Crystal & Symmetry & Functional & Computed band gap [eV] \\
\hline
rhombohedral SbGa$_3$P$_3$As & R3m, #160 & hybrid DFT (HSE06) & 0.00 \\